formula	space group	case	theory	remark	result	measured
orthorhombic Fe3Ru3TiHf2Ge3	Imm2, orthorhombic	-	r2SCAN	-	atomic volume 13.7 Å^3/atom	-
hexagonal Xe	P6_3/mmc, hexagonal	under 1.5 GPa pressure	sX-LDA	-	theoretical band gap 7.02 eV	Xe (solid) at ambient pressure: band gap 9.28 eV (ionization to conduction band bottom)
rhombohedral ordered CaTe0.25Se0.75	R-3m, rhombohedral	-	PET-OMat-S+D3(BJ) (machine-learned potential)	-	bulk modulus K 49 GPa	-
tetragonal BiSrRb	P4/nmm, tetragonal	-	HSE06	-	atomic volume 48.3 Å^3/atom	-
SrSnSO6	P312	-	HSE06	without LO-TO splitting	maximum zone-center phonon frequency (no LO-TO splitting) 766 cm-1	-
rhombohedral Mg2AsH	R-3m, rhombohedral	-	vdW-DF	-	bulk modulus K 41 GPa	-
orthorhombic AlLaO3	Imma, orthorhombic	-	PBEsol	without LO-TO splitting	maximum zone-center phonon frequency (no LO-TO splitting) 752 cm-1	-
trigonal ordered Ga1.5Al0.5AsBi	P3m1, trigonal	fixed Ga3AlAs2Sb2 cell	PBEsol	-	DOS near EF (about ±0.2 eV) 0.128 states/eV per atom	-
monoclinic SnPtS2Se2	Pm, monoclinic	under 6 GPa pressure	LDA	-	atomic volume 18.6 Å^3/atom	-
CoCu2Sn2	P3m1	at 16 GPa	r²SCAN+rVV10	-	atomic volume 14.5 Å^3/atom	-
trigonal Ir2Si3	P-3m1, trigonal	fixed Co2Si3 cell	r2SCAN	-	theoretical band gap 0.00 eV	-
cubic IrBaCsH6	F-43m, cubic	-	r2SCAN	-	length of lattice vector a 8.377 Å; ρ_calc 5.293 g/cc; avg. NN distance rNN 1.971 Å	-
orthorhombic Al3GaTlAs5	Imm2, orthorhombic	-	r2SCAN	-	reciprocal of the direction-averaged inverse hole effective mass 0.172 m0	-
CoCu5	Cmmm	-	r²SCAN+SOC	-	DOS near EF (about ±0.2 eV) 0.346 states/eV per atom; maximum atom-resolved spin moment 1.822 Bohr magnetons; highest atom-resolved orbital moment mL in absolute value 0.071 Bohr magnetons	-
trigonal In7Sb2	P-31m, trigonal	-	PET-OMat-S (machine-learned potential)	-	formation energy 0.03 eV atom⁻¹	-
rhombohedral ordered Sn0.4Ge0.6S0.4Se0.6	R3m, rhombohedral	-	HSE06	doubtful: the gap is so narrow that the bands may be inverted	conduction-band effective mass 0.27 m0	-